Calculated properties

second transition state in the aqueous cleavage of the Si-F bond of Si(OH)2F-F by OH⁻, 3 further explicit waters, etchant at 1 mol/L, associative path; at this point: Si-F breaks
functional: ωB97M-V/SMD//B3LYP-D4
Si-F Wiberg bond order (bond to the leaving group): 0.22
intrinsic atomic orbital charge on the central Si: 1.95 e
intrinsic atomic orbital charge on the leaving F: -0.64 e

(0001) face of low quartz (α-SiO2), terminated by geminal silanols at 9.7 per nm², Hf atom (bonded to 4 I, and to O of the surface) of intact adsorbed HfI4, 0.70 nm⁻² coverage
functional: r2SCAN+rVV10
shortest bond length Hf-I: 2.69 Å
longest bond length Hf-I: 2.72 Å
bond length Hf-O (to the surface): 2.35 Å
height above the adsorbate-free surface's top heavy atom: 2.6 Å

a-InGaZnO4 cooled at a rate of 3 × 10¹² K/s, O atom (bonded to 1 In, 1 Ga and 1 Zn at 1.83 to 2.10 Å) (the higher in coupling of 2 such), defect-free quenched configuration #1
functional: HSE06 on r2SCAN geometries
remark: such values missed their lab check; a learned potential made the glass
quadrupole coupling C_Q of ¹⁷O: 5.09 MHz

SOCl2 adsorbate on dimerized Si0.5Ge0.5(100), 2×1 reconstruction, every dimer atom carrying exactly one H, undissociated, 0.82 molecules/nm²
functional: r2SCAN+rVV10
remark: not checked against measurements; one random arrangement of the alloy; at best metastable, as a reacted form is lower in r2SCAN+rVV10
adsorption energy (negative if bound): -0.36 eV

splitting of chemisorbed Al(C2H5)2I into adsorbed Al(C2H5)2 and an iodine adatom on Al-terminated Al3Ti(110)
functional: rev-vdW-DF2
remark: this method puts whole depositions too far uphill
reaction energy (each species adsorbed separately): -0.13 eV

clean (0001) facet of Co, reaction Ru(EtCp)(NC4H4) → Ru(EtCp)* + NC4H4* (Ru(EtCp)(NC4H4) = (ethylcyclopentadienyl)(pyrrolyl)ruthenium), 0.84 nm² slab cell, gas phase at 10 Pa
functional: transition-state theory on rev-vdW-DF2//r2SCAN+rVV10
remark: this method missed its lab check on sticking probabilities; crowded by its periodic images; from a constrained structure, not a true saddle; the adsorbed molecule has a nearly broken bond; with estimated vibrations
log10 of the rate constant of the reaction from the adsorbed state in s⁻¹ (250 °C): 4.2

an isolated pair of neutral Cl and Tl atoms, lowest electronic state found, classical scattering by the repulsive part of the potential, Cl striking Tl at rest, by laboratory energy
functional: scalar-relativistic r2SCAN
remark: not checked against measurements
nuclear stopping cross section (at 117 eV): 133 eV Å²
nuclear stopping cross section (at 352 eV): 246 eV Å²
nuclear stopping cross section (at 1173 eV): 445 eV Å²
nuclear stopping cross section (at 3520 eV): 682 eV Å²

Σ73 (11 -3 4)[11-2] symmetric tilt grain boundary in bcc Ta
functional: PBEsol
remark: not checked against measurements; a lower structure may exist; may depend on the cell's size
work of separation: 4.57 J/m²

bare RuAl (110) substrate, Al atom (in CH3AlCl; bonded to C and Cl, and to 2 Ru of the surface) of reacted AlMeCl2 (split into CH3AlCl (on Ru) and Cl (on Al and Ru)), 1.00 nm⁻² coverage
functional: r2SCAN ΔSCF on r2SCAN+rVV10 geometries
remark: its lab check passed, but had no case like this; other products may be lower
core-level Al 2p3/2 binding-energy shift (relative to the substrate's own line): 1.23 eV
initial-state part of the Al 2p3/2 shift (relative to the substrate's own line): 1.03 eV
final-state (screening) part of the Al 2p3/2 shift (relative to the substrate's own line): 0.20 eV

amorphous multicomponent oxide with In, Ga and Zn cations in a mole ratio of 1:2:1, O atom (bonded to 3 Ga and 1 Zn at 1.92 to 2.21 Å), defect-free quenched configuration #1
functional: LAK on r2SCAN geometries
remark: such values missed their lab check; a learned potential made the glass
quadrupole coupling C_Q of ¹⁷O: 3.61 MHz

silicon (Si), substitutional scandium atom (Sc_Si), charge +1, atom: Sc with 9 Si at 2.57 to 3.18 Å, part of the defect
functional: r2SCAN ΔSCF
remark: such values missed their lab check, which had only other elements; one k-point can split like atoms by about 0.3 eV
core-level Sc 2p binding-energy shift (relative to Sc on Si's site at charge -1): 0.93 eV
initial-state part of the Sc 2p shift (relative to Sc on Si's site at charge -1): 0.92 eV
final-state (screening) part of the Sc 2p shift (relative to Sc on Si's site at charge -1): 0.01 eV

charge-compensated Al/Y co-doped polar orthorhombic ZrO2 (Pca2_1) with Al on 3.12% and Y on 3.12% of cation sites and vacancies on 1.56% of O sites, σ = 0, Zr30AlYO63 SQS (one configuration), lowest path found for P reversal of 32 f.u., no constraint on the path
functional: LDA
remark: not checked against measurements
switching barrier: 11.9 meV per formula unit

Co(CO)3(NO) adsorbed on bare cubic TaN(100), distorted, coverage 0.65 per nm², intact
functional: rev-vdW-DF2
remark: the same calculation in r2SCAN+rVV10 missed its lab check; distant slab atoms move, so it may depend on the cell's size; the thin slab distorts; the surface is metastable, as it has a lower form
adsorption energy (negative if bound): -3.65 eV

amorphous MoO3 with 4.1 OH/nm² (model of the native oxide on Mo), reaction Ru(dmpd)2 → C14H21Ru* + H* (by C-H scission; Ru(dmpd)2 = bis(2,4-dimethylpentadienyl)ruthenium), 1.46 nm² slab cell, gas phase at 10 Pa
functional: transition-state theory on HSE06-D3(BJ)//r2SCAN+rVV10
remark: r2SCAN+rVV10 missed its lab check on sticking probabilities; a structure isn't fully relaxed; from a constrained structure, not a true saddle; includes a surface proton's move; its electronic state is in doubt; one patch of a glass that a learned potential made; with estimated vibrations
log10 of the rate constant of the reaction from the adsorbed state in s⁻¹ (250 °C): -3.7

rutile TiO2 with 1 Al for Ti and 1 interstitial H in 8 formula units, lowest arrangement found, (110) film at -2% biaxial strain, space group P1, the ideal rutile cell's axes a ≤ b
functional: LDA
remark: the same calculation in PBEsol on the r2SCAN+rVV10 structure missed its lab check
optical permittivity along a: 6.42
optical permittivity along b: 6.54
optical permittivity along c: 7.39

a-In-Ga-O (cation ratio In:Ga = 1:5), Ga atom (neighbours O at 1.78, 1.81 and 1.84 Å; nearest metal Ga at 2.82 Å; 1.47 Å from the defect) at an O vacancy (charge +1; the missing O was bonded to 1 In and 2 Ga; nearest metals Ga at 1.5 Å, Ga at 2.0 Å, In at 2.5 Å, Ga at 3.3 Å and Ga at 3.6 Å)
functional: HSE06 on r2SCAN geometries
remark: a learned potential made the glass; this form is never the stable one in HSE06
net s spin on the atom (in its PAW sphere): 0.031 electrons
net p spin on the atom (in its PAW sphere): 0.070 electrons
net d spin on the atom (in its PAW sphere): 0.018 electrons